[PBEsol] FePtNi (P3m1), (11-20) surface, 4.0 Å film: mean distance to the nearest neighbour = 2.414 Å, distance between the film's outermost nuclei = 2.653 Å, shortest distance between two atoms = 2.269 Å